Computed values

When the point defect Mg_Ge in α-quartz germanium dioxide in P3121, No. 152 (charge -1, spin 1/2, about C2 symmetry, nucleus: Ge with 4 O at 1.74 to 1.76 Å, 1.74 Å from the atom with the most spin, mean of 2 alike) is calculated with PBEsol on HSE06 geometries (remark: the isotropic part lacks core polarization), the isotropic hyperfine coupling A_iso of the ⁷³Ge nucleus is 13.3 MHz and the ⁷³Ge anisotropic hf coupling A_aniso (A∥ = A_iso + 2A_aniso) is -0.22 MHz.
We ran LAK with a full core hole on r2SCAN geometries on an O atom (neighbours In at 2.11 Å (which has 5 O), Ga at 2.14 Å (5 O), In at 2.18 Å (6 O), In at 2.19 Å (5 O)) in amorphous In-Ga oxide (In:Ga = 1:2) (defect-free, quenched sample 5, 1 eV broadening, energy scale calibrated to ZnO's measured peak) (remark: such values missed their lab check; a learned potential made the glass) and found that its O K-edge onset energy (σ = 0.25 Mb) is 531.82 eV, its O K-edge XAS centroid (528–548 eV) is 538.28 eV, its oxygen K-edge absorption peak energy (1st of 4 peaks) is 533.1 eV, its photon energy of O K-edge absorption peak 2 of 4 is 537.0 eV, its position of the 3rd of 4 oxygen K-edge X-ray absorption peaks is 539.2 eV and its O K-edge NEXAFS peak position (4th of 4) is 545.7 eV.